electron-induced dipolar dissociation of gaseous AlCl(NH2) into Cl⁻ and Al(NH2)⁺ by PBE0-D3(BJ)//ωB97X-D3(BJ) (remark: not checked against measurements) => thermodynamic threshold (T = 0 K) 8.24 eV
reaction HCOOH* → HCO* + OH* on Ru(0001) precovered with 1.9 (EtCp) per nm², 1.59 nm² cell by rev-vdW-DF2 => r(C···O) of the scissile bond in the transition structure 1.97 Å, magnitude of the TS imaginary frequency with the slab atoms held fixed 271 1/cm, net charge on the adsorbate at the saddle point (Bader partitioning) -0.85 e, zero-point energy contribution to the forward activation barrier -0.04 eV